Simulation summary

Formula  Space group  System  Theory  Result  experiment
ThUOs4  F-43m, cubic  -  DFT (r2SCAN)  density 18.49 g/cm3; E_hull (compound itself excluded from the hull) 49 meV/atom; cohesive energy per atom 7.49 eV/atom; density of states at the Fermi level 0.98 per eV per atom  -
potassium dithioferrate (KFeS2)  C2/c, monoclinic  -  DFT (r2SCAN)  density 2.64 g/cm3; E_hull (compound itself excluded from the hull) -62 meV/atom; cohesive energy per atom 3.90 eV/atom  density 2.563 g/cm³
Li2Hg2Te3  Imm2, orthorhombic  -  r2SCAN+rVV10  density 6.05 g/cm3; E_hull (compound itself excluded from the hull) 153 meV/atom; cohesive energy per atom 2.19 eV/atom  -
DyTi2O5  Pbam, orthorhombic  treated as non-magnetic  DFT (r2SCAN)  density 6.09 g/cm3; density of states at the Fermi level 0.602 per eV per atom  -